Formula; Space group; System; Theory; Remark; Result
Ti2W5C3N4; No. 156; P_N center (site 2 of 4), P doping level: 25%; DFT (PBEsol); -; average DOS within approximately ±0.4 eV of the Fermi level 0.380 states/eV per atom
PdCu5; No. 65; Ag_Cu center (site 1 of 3), substitution level 1/30; r2SCAN+SOC; -; average DOS within approximately ±0.4 eV of the Fermi level 0.295 states/eV per atom
Cu4Sn3Bi; No. 25; -; SG4; -; average DOS within approximately ±0.4 eV of the Fermi level 0.367 states/eV per atom
SnGe11; Pmm2; neutral Ge vacancy (site 3 of 7), 24-atom cell; DFT (PBEsol); -; average DOS within approximately ±0.4 eV of the Fermi level 0.220 states/eV per atom
Co6Pd; No. 166; -; DFT-LDA; -; "average DOS within approximately ±0.4 eV of the Fermi level 1.183 states/eV per atom; spin polarization around the Fermi energy -51.25 %; maximum atom-resolved spin moment 1.673 Bohr magnetons"
CaHf3N; No. 166; -; DFT (PBEsol); -; average DOS within approximately ±0.4 eV of the Fermi level 0.763 states/eV per atom
Pt2Ge; No. 157; -; GAM; -; average DOS within approximately ±0.4 eV of the Fermi level 0.211 states/eV per atom
TaB2; No. 164; Ga_Ta center, substitution level 1/18; HSE06 hybrid DFT; -; average DOS within approximately ±0.4 eV of the Fermi level 0.276 states/eV per atom
Pt2Al3; No. 164; Ti_Pt center, substitution level 1/18; DFT (PBEsol); -; average DOS within approximately ±0.4 eV of the Fermi level 0.292 states/eV per atom
Nb3V8Ru; No. 160; Ta_Nb center (next to 3 Nb, 1 Ru and 12 V), Ta doping level: 11.1%; HSE06 hybrid DFT; -; average DOS within approximately ±0.4 eV of the Fermi level 0.472 states/eV per atom
Sc2Ir6B; No. 225; Y_Sc center, substitution level 1/8; rev-vdW-DF2; doubtful; average DOS within approximately ±0.4 eV of the Fermi level 0.463 states/eV per atom
Cr2GaSe4; Fd-3m; neutral Ga-on-Se antisite, 28-atom cell; r2SCAN meta-GGA; -; "average DOS within approximately ±0.4 eV of the Fermi level 0.309 states/eV per atom; spin polarization around the Fermi energy 53.36 %; total spin magnetic moment of the cell 28.18 Bohr magnetons; maximum atom-resolved spin moment 3.439 Bohr magnetons"
ordered Hf4.5Ti0.5In; No. 123; -; MS-PBEl; -; average DOS within approximately ±0.4 eV of the Fermi level 1.026 states/eV per atom
Ba3MgY3Se8; No. 166; Mg_Se× center (6-fold site), cell size N_atoms = 30; DFT (PBEsol); -; average DOS within approximately ±0.4 eV of the Fermi level 0.319 states/eV per atom
damiaoite (PtIn2); -; Sc_In center, substitution level 1/16; DFT (PBEsol); -; average DOS within approximately ±0.4 eV of the Fermi level 0.437 states/eV per atom
Pd5AuIn3; P63/mcm; neutral Au vacancy, 36-atom cell; vdW-DF-C09; -; average DOS within approximately ±0.4 eV of the Fermi level 0.354 states/eV per atom